DFT results

Crystal; Space group; Theory; D(E) averaged from about 0.2 eV below to about 0.2 eV above EF [states/eV per atom]; ⟨vF⟩ [10⁵ m/s]
rock-salt ZnTe; Fm-3m; DFT (r2SCAN); 0.431; 6.213